Calculated properties

## CCHCCHCH(C)O(ads) → CCHCCCH(C)O(ads) + H(ads) on the Ru(10-15) surface
r²SCAN+rVV10//rev-vdW-DF2 results
remark: not checked against measurements
reaction energy (each species adsorbed separately): -0.03 eV

## a-HfO2 with a surface OH coverage of 6.7 per nm², reaction C3H7O* → C3H6 + O* + H* at a full inhibitor layer of isopropanol (bound by iPrOH + OH* → C3H7O* + H2O; 5.0 per nm²), surface cell area 1.19 nm²
ωB97M-V//r²SCAN+rVV10 results
remark: r2SCAN+rVV10 missed its lab check on layers' densities and losses; one patch of a glass that a learned potential made
reaction energy (to the adsorbed products): 0.86 eV
reaction energy (to the separated products): 1.30 eV
desorption energy of the gaseous product: 0.44 eV

## amorphous Si44N62H26 (a model of SiN:H at 20 at.% H concentration), reaction Si-N + HF → Si-F + H-N of one molecule with one Si-N bond, single typical site: bond length 1.8 Å, Si under attack with 4 N neighbors, departing N with 3 Si neighbors and angles to the bond of 113° and 140°
r²SCAN+rVV10 results
remark: this method missed its lab check on reaction energies; the glass is a bond-switching model; the attacked bond doesn't fully break
reaction energy (from the free gas and the empty glass, negative if favourable): 0.44 eV

## WBr5(a) + SiH3(a) → WBr4(a) + SiH3Br(a) on a W(110) surface
RPBE//rev-vdW-DF2 results
remark: this method puts whole depositions too far uphill
reaction energy (each species adsorbed separately): -0.23 eV

## SiHCl_ads → SiCl_ads + H_ads on silicon-terminated tetragonal WSi2(112)
optB88-vdW//rev-vdW-DF2 results
remark: not checked against measurements
reaction energy (each species adsorbed separately): -0.15 eV

## surface reaction MoO2Br2(ads) + Si(ads) → MoO2Br(ads) + SiBr(ads) on Mo(110)
r²SCAN+rVV10//rev-vdW-DF2 results
remark: this method puts whole depositions too far uphill
reaction energy (each species adsorbed separately): 0.85 eV

## H/Si(111) at a coverage of one H on every top-layer Si atom, etch step (*Si)SiH2(OH) + H(g) → *Si• + SiH3(OH)(g) (H• breaking the last Si-Si back bond), cell area 1.15 nm²
rev-vdW-DF2//r²SCAN+rVV10 results
remark: not checked against measurements
reaction energy (from the separated reactants to the separated products): -0.99 eV

## CH3CH(CH3)NC(CH3)O(ads) → CH3C(CH3)NC(CH3)O(ads) + H(ads) on the Cu(111) surface
optB88-vdW//rev-vdW-DF2 results
remark: not checked against measurements
reaction energy (each species adsorbed separately): 0.94 eV

## dissociation of adsorbed SiBr3CH3 into adsorbed SiBr3 and CH3 on Si-terminated hexagonal MoSi2(10-11)
rev-vdW-DF2 results
remark: not checked against measurements; the surface itself rearranges
reaction energy (each species adsorbed separately): -0.40 eV

## the reaction Ta(NH)F2* → TaNF2* + H* on N-terminated ε-TaN(10-11)
optB88-vdW//rev-vdW-DF2 results
remark: this method puts whole depositions too far uphill
reaction energy (each species adsorbed separately): -0.82 eV

## OH-terminated amorphous SiO2 (4.1 OH/nm²), reaction O-SiH(NMe2)2* → O-SiH(NMeCH2)* + HNMe2 (hydrogen transfer between ligands; following O-H* + SiH(NMe2)3 → O-SiH(NMe2)2* + HNMe2; the grafted Si is bonded to one O of the surface), 1.45 nm² supercell
r²SCAN+rVV10 results
remark: not checked against measurements; one patch of a glass that a learned potential made; other bonds change too
reaction energy (to the separated products): 2.90 eV
reaction energy (to the adsorbed products, before desorption): 1.44 eV
desorption energy of the gaseous product: 1.46 eV

## dissociation of adsorbed BHOC(CH3)(CHC(CH3)(O)) into acac* and BH* on Rh(111), acac: acetylacetonate
RPBE//rev-vdW-DF2 results
remark: not checked against measurements
reaction energy (each species adsorbed separately): 0.57 eV